At the DFT (PBEsol) level, ScLaF₆ (P3̄m1, trigonal) (remark: doubtful) shows a reciprocal of the direction-averaged inverse hole effective mass of 1.676 m₀. According to DFT (PBEsol), a sheet of HfVSe4 (+2% biaxial strain in its plane) has a magnetic moment per atom of 0.2 μB per atom. At the DFT-LDA level, a sheet of NbReS4 (+2.4% biaxial strain in its plane) shows an EA of 5.1 eV. At the LAK level, LiGaO₂ (lithium gallate) (P4/mmm, tetragonal) (+1.6% uniaxial strain along [001]) shows an average electron effective mass of 0.21 m₀. According to PBE+D3(BJ), WTiS2Te2 (P-6m2) has a formation energy of -0.7 eV/atom. At the GW (G0W0@LDA) level, ZrO₂ (zirconia) (P4₂/nmc, tetragonal) (+3.6% biaxial strain in the (001) plane, other dimensions held) shows a computed lowest direct band-gap energy E_dir of 5.155 eV. In experiments on ZrO2 (tetragonal, P42/nmc), the smallest direct gap is 5.87 eV (film, nanostructure, 5 nm layers in Al2O3 nanolaminate, Al2O3 absorption subtracted, optical transmission and reflection). According to rev-vdW-DF2, RuAsBr (P-6m2) has a computed energy gap of 0.0 eV. At the DFT (PBEsol) level, ordered W₀.₅Mo₀.₅N (Imm2, orthorhombic) (-1% uniaxial strain along [100]) (remark: doubtful: the average over energy may be far from the value at the Fermi level itself, and can even change the other way) shows a near-Fermi-level density of states (DOS, window half-width ≈ 0.2 eV) of 0.422 states/eV per atom.